HSE06 run on CaGeO5Si (#15) (remark: doubtful: it includes the strain energy of another functional's geometry) finished: formation energy referenced to the C2/c phases of CaGe2O5 and CaSi2O5 = -39.61 meV per atom